a switching path (energies and Berry phases in r2SCAN+rVV10) predicts that Ba5Ga6O14 in Cmc21 has an ideal switching field of 3774.5 MV/cm.

a switching path (energies and Berry phases in r2SCAN+rVV10) predicts that ScGaO3 in P63cm has an ideal switching field of 7.6 MV/cm.

a switching path (energies and Berry phases in r2SCAN+rVV10) predicts that Ca₃Ga₄O₉ in Cmm2, no. 35 has an ideal switching field of 837.9 MV/cm.

a switching path (energies and Berry phases in r2SCAN) gives AgHg₂InS₄ in Pmn2₁, no. 31 an ideal switching field of 21.0 MV/cm.

a switching path (energies and Berry phases in r2SCAN) predicts that NaCaYMoO6 in P21 has an ideal switching field of 47.7 MV/cm.

a switching path (energies and Berry phases in r2SCAN+rVV10) gives K3GdI6 in C2 an ideal switching field of 207.7 MV/cm.